Calculated properties

We ran harmonic transition-state theory on RPBE//rev-vdW-DF2 on the reaction HN(CH3)2* → N(CH3)2* + H* on Si-terminated tetragonal WSi2(112) and found that its log10 of the forward rate constant in s⁻¹ (200 °C) is 4.1, its log10 of the forward rate constant in s⁻¹ (300 °C) is 5.7, its log10 of the forward rate constant in s⁻¹ (400 °C) is 6.8, its log10 of the backward rate constant in s⁻¹ (300 °C, per site at unit coverages) is -1.0 and its log10 of the reaction probability per collision from the gas (300 °C) is -6.0.

We ran harmonic transition-state theory on RPBE//rev-vdW-DF2 on the elementary step *Al(CH3)3Br + *MoO2Br → *Al(CH3)2Br + *MoO2(CH3)Br on the Mo(111) surface (remark: close to its periodic image, so may depend on the cell's size; only an estimate, as no saddle converged; further bonds break past the saddle) and found that its log10 of the forward rate constant in s⁻¹ (200 °C, per site at unit coverages) is 4.6, its log10 of the forward rate constant in s⁻¹ (300 °C, per site at unit coverages) is 5.9, its log10 of the forward rate constant in s⁻¹ (400 °C, per site at unit coverages) is 6.9 and its log10 of the backward rate constant in s⁻¹ (300 °C, per site at unit coverages) is -2.4.

We ran harmonic transition-state theory on optB88-vdW//rev-vdW-DF2 on the reaction Ru(C2H5)Cp(CO)2* + O* → Ru(cyclo[CCHCHCHCH])(C2H5)(CO)2* + OH* on Ru(0001) (remark: the same calculation in rev-vdW-DF2 missed its lab check on barriers) and found that its log10 of the forward rate constant in s⁻¹ (200 °C, per site at unit coverages) is 1.5, its log10 of the forward rate constant in s⁻¹ (300 °C, per site at unit coverages) is 3.5 and its log10 of the forward rate constant in s⁻¹ (400 °C, per site at unit coverages) is 4.9.

When the decomposition of adsorbed CH2OH to adsorbed CH2 and OH over the Mo/N-terminated (001) surface of β-Mo2N is calculated with harmonic transition-state theory on RPBE//rev-vdW-DF2 (remark: the program warned about an electronic state), the log10 of the forward rate constant in s⁻¹ (200 °C) is 7.5, the log10 of the forward rate constant in s⁻¹ (300 °C) is 8.5 and the log10 of the forward rate constant in s⁻¹ (400 °C) is 9.2.

We ran harmonic transition-state theory on optB88-vdW//rev-vdW-DF2 on the surface reaction (CH3)2NNH2(a) → CH3N(CH3)NH(a) + H(a) on the N termination of ε-TaN(10-11) (remark: the same calculation in rev-vdW-DF2 missed its lab check on barriers) and found that its log10 of the forward rate constant in s⁻¹ (200 °C) is 9.7, its log10 of the forward rate constant in s⁻¹ (300 °C) is 10.2, its log10 of the forward rate constant in s⁻¹ (400 °C) is 10.6, its log10 of the backward rate constant in s⁻¹ (300 °C, per site at unit coverages) is -3.0 and its log10 of the reaction probability per collision from the gas (300 °C) is 0.0.

When the process *cyclo-C5H5 → *CHCHCHCHCH on the Rh(111) facet is calculated with harmonic transition-state theory on r²SCAN+rVV10//rev-vdW-DF2 (remark: the same calculation in rev-vdW-DF2 missed its lab check on barriers; the slab's lower magnetic state isn't used), the log10 of the forward rate constant in s⁻¹ (200 °C) is 1.3, the log10 of the forward rate constant in s⁻¹ (300 °C) is 3.3, the log10 of the forward rate constant in s⁻¹ (400 °C) is 4.8 and the log10 of the backward rate constant in s⁻¹ (300 °C) is 5.5.

When the reaction cyclo[CH2CH2CHCHCH]* → CpH* + H* on Si/Ti-terminated C54-TiSi2(131) (axes a < b < c) is calculated with harmonic transition-state theory on rev-vdW-DF2 (remark: this method missed its lab check on barriers), the log10 of the forward rate constant in s⁻¹ (200 °C) is 9.5, the log10 of the forward rate constant in s⁻¹ (300 °C) is 10.1, the log10 of the forward rate constant in s⁻¹ (400 °C) is 10.6 and the log10 of the backward rate constant in s⁻¹ (300 °C, per site at unit coverages) is 10.0.

We ran harmonic transition-state theory on optB88-vdW//rev-vdW-DF2 on CCO(ads) → C2(ads) + O(ads) on the Ir(211) surface (remark: the same calculation in rev-vdW-DF2 missed its lab check on barriers) and found that its log10 of the forward rate constant in s⁻¹ (200 °C) is -5.0, its log10 of the forward rate constant in s⁻¹ (300 °C) is -1.9, its log10 of the forward rate constant in s⁻¹ (400 °C) is 0.2 and its log10 of the backward rate constant in s⁻¹ (300 °C, per site at unit coverages) is -4.7.